DFT results

Formula  Case  Theory  Remark  Barrier to diffuse 10 Å from its lowest-energy site [eV]
normal-density amorphous SiO$_2$ prepared by bond switching with a single Zn interstitial  charge 0, mean over cells  DD-PBE0 on r2SCAN geometries  not checked against measurements; the glass is a bond-switching model  1.21